First-principles data

Task: estimate the PET-OMAD-S (machine-learned potential) result for AuPt (R-3m).
Answer: atomic volume 15.9 Å3/atom

Task: estimate the PBE result for O<sub>8</sub>SiTiZr<sub>2</sub> (I-4m2) (+2% biaxial strain in the (001) plane).
Answer: atomic volume 12.2 Å3/atom

Task: estimate the PBE result for Fe5Co2PdNi2 (P4/mmm) (at 4 GPa).
Answer: atomic volume 11.8 Å3/atom

Task: estimate the SevenNet-l3i5 (machine-learned potential) result for Ti3NbC4 (P-43m) (-2% uniaxial strain along [110]).
Answer: atomic volume 13.4 Å3/atom

Task: estimate the PET-OMAD-S+D3(BJ) (machine-learned potential) result for epsilon-InSe (P-6m2) (-1% biaxial strain in the (0001) plane).
Answer: atomic volume 27.0 Å3/atom

Task: estimate the PET-MAD-S 1.6 (machine-learned potential) result for AsCd (P6<sub>3</sub>/mmc) (remark: doubtful: it relaxed to a cell whose proportions differ from the given one's by over 8%).
Answer: atomic volume 22.4 Å3/atom

Task: estimate the PBE result for AgCuO<sub>6</sub>Ta<sub>2</sub> (R32).
Answer: atomic volume 11.9 Å3/atom

Task: estimate the r2SCAN+rVV10+SOC result for Ga<sub>2</sub>InN<sub>6</sub>Sc<sub>3</sub> (P3m1) (-1.2% biaxial strain in the (0001) plane).
Answer: atomic volume 10.6 Å3/atom